DFT results

beta-Si₃N₄, point defect Irᵢ, charge -2, spin 1/2, about C3h symmetry, nucleus: N with 3 Si at 1.71 to 1.78 Å, 2.98 Å from the atom with the most spin, mean of 6 alike; HSE06 (remark: this charge is never the stable one); ¹⁴N principal hyperfine coupling constant (smallest in magnitude): 4.70 MHz; nitrogen-14 hyperfine interaction tensor eigenvalue with the middle absolute value: 4.73 MHz; ¹⁴N hyperfine A-tensor eigenvalue with the largest absolute value: 9.93 MHz; core spin-polarisation contribution to the ¹⁴N Fermi contact term: -1.58 MHz
h-BN [P6₃/mmc, #194], (Al_B + Be_B) complex, at the measured lattice, charge +1, spin 1, about C1 symmetry, nucleus: N with 1 B at 1.42 Å, 1 Be at 1.58 Å and 1 Al at 1.79 Å, with the most spin; HSE06; ¹⁴N principal hyperfine coupling constant (smallest in magnitude): -6.71 MHz; nitrogen-14 hyperfine interaction tensor eigenvalue with the middle absolute value: -7.03 MHz; ¹⁴N hyperfine A-tensor eigenvalue with the largest absolute value: 45.4 MHz; core spin-polarisation contribution to the ¹⁴N Fermi contact term: -17.5 MHz
AlN, (Y_Al + Nᵢ) complex, charge 0, spin 1/2, about Cs symmetry, nucleus: N with 4 Al at 1.85 to 1.91 Å, 2.72 Å from the atom with the most spin, mean of 2 alike; HSE06; ¹⁴N principal hyperfine coupling constant (smallest in magnitude): 0.80 MHz; nitrogen-14 hyperfine interaction tensor eigenvalue with the middle absolute value: 0.82 MHz; ¹⁴N hyperfine A-tensor eigenvalue with the largest absolute value: 2.81 MHz; core spin-polarisation contribution to the ¹⁴N Fermi contact term: -0.50 MHz